DFT results

With r²SCAN+rVV10, we obtain for ReSSe [C2/m] a mean distance from the Re site to its 6 nearest neighbours of 2.469 Å.

Calculations on In<sub>4</sub>Ca<sub>2</sub>S<sub>5</sub>O<sub>3</sub> [Cm, #8] with r²SCAN yield a density of 4.562 g/cm³, a mean distance to the nearest neighbour of 2.364 Å, a lattice constant a of 12.16 Å, a lattice constant b of 7.242 Å, a lattice constant c of 7.718 Å and a β of the conventional cell of 126.8 °.

Calculations on NaSrCaInBr6 [R3] (on the lattice of NaCaCdInBr6) with r²SCAN yield a lowest optical phonon at the zone centre (negative if imaginary) of 39.60 cm⁻¹, a mean electronic relative permittivity of 3.371, a long-wavelength refractive index (mean over directions) of 1.836 and a birefringence (extraordinary less ordinary index) of -0.034.

Calculations on the Mn-Fe-Rh compound Mn<sub>3</sub>FeRh<sub>2</sub> [P4/mmm, #123] with SevenNet-0 (machine-learned potential) yield a lowest optical phonon at the zone centre (negative if imaginary) of 109.9 cm⁻¹.

Calculations on the Ti-Co-Al compound TiCoAl<sub>5</sub> [P4/mmm, #123] with HSE yield an energy of formation of -0.40 eV per atom.

With DFT-LDA, we obtain for the Au-In-Zn compound Au<sub>2</sub>InZn<sub>3</sub> [P-4m2, #115] (on the lattice of Au2InAl3) a density of states within about 0.2 eV of the Fermi level of 0.327 states/eV per atom.

With rVV10, we obtain for TiMo3S5Te3 [P3m1] a lowest optical phonon at the zone centre (negative if imaginary) of 15.91 cm⁻¹.

Calculations on cadmium antimonide (CdSb<sub>2</sub>) [P-3m1, #164] with r²SCAN yield a lattice constant a of 4.187 Å, a lattice constant c of 5.573 Å, a density of 6.984 g/cm³ and a mean distance to the nearest neighbour of 3.019 Å.